{"formula": "V2CdBr6", "case": "neutral Br vacancy (next to 1 Cd and 2 V) in a sheet, 27-atom cell, from the pure elements", "xc": "MACE-MPA-0 (machine-learned potential)", "remark": "not the ground state", "formation enthalpy [eV]": 2.65}
{"formula": "Nb₂Si (niobium silicide)", "sg": "No. 140", "case": "(1 0 0) surface, 12.3 Å film", "xc": "LDA", "work function Φ [eV]": 3.96}